DFT results

We ran r²SCAN on HSE06 geometries on Cr_Si in 4H-SiC (4H polytype, charge -2, spin 2, on the quasi-cubic site of Si, about C3v symmetry, nucleus: C with 4 Si at 1.86 to 1.90 Å, 4.78 Å from the atom with the most spin, mean of 6 alike) (remark: in a test radical the isotropic part was over 25% off the all-electron value) and found that its isotropic ¹³C hyperfine coupling constant is 4.51 MHz and its ¹³C anisotropic hyperfine parameter b (A∥ = a + 2b) is 0.39 MHz.